Calculated properties

Hf4LaZn8 in #139 / r2SCAN / volume: 18.2 Å³ per atom
PbAl2S4 in I422 / r2SCAN+rVV10 / magnetic moment: 0.00 μB per atom
BaLaFe7Co in P-3m1 / r2SCAN / theoretical band gap: 0.00 eV
O3SSi2 in #5 / rev-vdW-DF2 / magnetic moment: 0.00 μB per atom
CuLaTe in #62 / r2SCAN / formation energy: -0.99 eV per atom
Ge2Sb4Te5 in #166 / PBE / formation energy: -0.08 eV per atom
Br3KV in #62 / r2SCAN+rVV10 / density: 3.85 g/cm³ / cohesive energy: 3.63 eV/atom
IrSm in #221 / r2SCAN / volume: 21.2 Å³ per atom